Computed values

formula  space group  system  functional  remark  result
orthorhombic yttrium orthovanadate  Cmcm, no. 63  Nd_{Y}  r2SCAN with HSE06 band edges  further charges may be stable; 4f levels left out  transition level above valence band (+2/0) 0.75 eV; transition level below conduction band (+2/0) 4.13 eV
orthorhombic NiRh6Pt5  Immm, no. 71  -  r2SCAN + SOC  -  magnetic anisotropy constant 1.69 MJ/m³; magnetic anisotropy energy 1.8 meV per magnetic atom; magnetic anisotropy field 12 T; magnetic hardness parameter 4.16; bound on the energy product 24 kJ/m³
monoclinic InSb2Se  C2/m, no. 12  electron transport  r2SCAN + SOC  The undoped crystal's own electrons and holes change the coefficient by 10 μV/K or more up to 10¹⁹ per cm³ at 300 K, up to 10²⁰ at 600 K and up to 10²⁰ at 900 K, and the second set's often at heavier doping and lower temperature too. Those values, of which some even have their sign reversed, hang on the overlap, and on giving electrons and holes the same relaxation time. r2SCAN can close a real gap. HSE06 gives these bands a gap of 0.17 eV  Seebeck coefficient at 900 K (doping 1e+19 per cm³) 3 μV/K
orthorhombic Na2PtSe2  Cmc2_1, no. 36  F_{Se}, site 4a at 0 0.05 0.26  HSE  -  transition level above valence band (+1/0) 0.71 eV; transition level below conduction band (+1/0) 1.12 eV; transition level above valence band (0/-1) 0.92 eV; transition level below conduction band (0/-1) 0.91 eV
monoclinic CaIrInSn  C2/m, no. 12  193Ir Mössbauer effect  r²SCAN  -  quadrupole splitting (Ir) -1.14 mm/s; field gradient Vzz (Ir) -6.76 ×10²¹ V/m²; field gradient's asymmetry (Ir) 0.77
monoclinic PbCo(PO4)2  C2/m, no. 12  -  HSE  -  sizes of the largest moments within atomic spheres (Co) 2.60 μB
BaGaAlSe4  P4/nbm  electrons  r2SCAN + SOC  -  highest power factor over relaxation time (300 K) 3.1 ×10¹⁰ W/(m K² s); highest power factor over relaxation time (600 K) 12 ×10¹⁰ W/(m K² s)
tetragonal CaNiIrGe2  I-4m2, no. 119  -  r²SCAN  -  field gradient Vzz (Ir) -7.68 ×10²¹ V/m²; field gradient's asymmetry (Ir) 0.00; quadrupole coupling size (Ir) 152 MHz; highest NQR line (Ir) 75.8 MHz
BaSr3Pd  Pmn21  -  r2SCAN+rVV10  -  quadrupole coupling size (Pd) 53.1 MHz; highest NQR line (Pd) 15.4 MHz
tetragonal Er3Al2  P4_2/mnm, no. 136  -  r²SCAN  -  field gradient Vzz (Al) 1.44 ×10²¹ V/m²; field gradient's asymmetry (Al) 0.60; quadrupole coupling size (Al) 5.12 MHz; highest NQR line (Al) 1.45 MHz
monoclinic IrBrCl3  Cc, no. 9  193Ir Mössbauer effect  r2SCAN+rVV10  -  quadrupole splitting (Ir) -2.10 mm/s; field gradient Vzz (Ir) -13.4 ×10²¹ V/m²; field gradient's asymmetry (Ir) 0.31
orthorhombic Ti2FeB2  Cmmm, no. 65  -  r²SCAN  -  magnon bandwidth 369 meV
rhombohedral Ga2ZrI6  R-3, no. 148  -  r2SCAN+rVV10 shifted to the HSE06 gap  -  direct absorption at 589 nm 38 per μm
Co3Ni7  Amm2  -  r2SCAN + SOC  -  magnetic anisotropy constant 0.089 MJ/m³; magnetic anisotropy energy 0.0059 meV per magnetic atom; magnetic anisotropy field 0.19 T; magnetic hardness parameter 0.28; bound on the energy product 150 kJ/m³
hexagonal Zr3RhIrAuZn3  P-6, no. 174  197Au Mössbauer effect  r²SCAN  -  quadrupole splitting (Au) 2.40 mm/s; field gradient Vzz (Au) 22.6 ×10²¹ V/m²; field gradient's asymmetry (Au) 0.00
LaIrZn2Al  Imm2  -  r²SCAN  -  field gradient Vzz (Ir) -11.7 ×10²¹ V/m²; field gradient's asymmetry (Ir) 0.65
triclinic Al17O21N3  P1, no. 1  O_{N}, site 1a at 0.86 0.09 0.84, in the growth that favours it most  r2SCAN with HSE06 band edges  further charges may be stable  formation energy with Fermi level in mid gap -1.16 eV
Sr2MgWO6  I4/m  at 300 K  r²SCAN  -  lattice thermal conductivity within one 100 nm grain (a) 1.8 W/(m K); lattice thermal conductivity within one 100 nm grain (b) 1.8 W/(m K); lattice thermal conductivity within one 100 nm grain (c) 2.2 W/(m K)
monoclinic Sr2ZrIrO6  P2_1/c, no. 14  -  r²SCAN  -  sizes of spin moments (with spin-orbit coupling, Ir) 0.12 μB; net spin moment (with spin-orbit coupling) 0.04 μB per formula unit
Sr2Ca2IrO6  C2  -  r²SCAN  -  sizes of spin moments (with spin-orbit coupling, Ir) 0.12 μB; net spin moment (with spin-orbit coupling) 0.17 μB per formula unit
cubic C(110)/TiNiSn(110)  -  -  r2SCAN+rVV10  -  work of separation 4.47 J/m²; interface dipole 1.41 eV
orthorhombic LiLaGe2  Pnma, no. 62  hole transport  r2SCAN + SOC  The undoped crystal's own electrons and holes change the coefficient by 10 μV/K or more up to 10²¹ per cm³ at 300 K, up to 10²¹ at 600 K and up to 10²¹ at 900 K, and the second set's often at heavier doping and lower temperature too. Those values, of which some even have their sign reversed, hang on the overlap, and on giving electrons and holes the same relaxation time. r2SCAN can close a real gap. HSE06 gives these bands no gap  highest power factor over relaxation time (600 K) 0.19 ×10¹⁰ W/(m K² s)
monoclinic Ti2O2F3  Cc, no. 9  -  r2SCAN+U shifted to the HSE06 gap  -  birefringence at long wavelengths 0.290; birefringence at 589 nm 0.329
orthorhombic NH4F·NH3  Pca2_1, no. 29  -  r2SCAN+rVV10  -  rms displacement at 298 K (N, a) 0.189 Å; rms displacement at 298 K (N, b) 0.187 Å; rms displacement at 298 K (N, c) 0.190 Å; rms displacement at 298 K (H, a) 0.225 Å; rms displacement at 298 K (H, b) 0.226 Å; rms displacement at 298 K (H, c) 0.224 Å